Calculated properties

- B on Si's site near the interface of SiO2 on Si0.75Ge0.25(001) strained to Si, within a-SiO2, 1.1 Å beyond interface 1, first shell of 4 O: HISS (remark: one site in one model; shallow levels aren't counted) charge state with the lowest formation energy at every Fermi level in the Si0.75Ge0.25 gap -1 e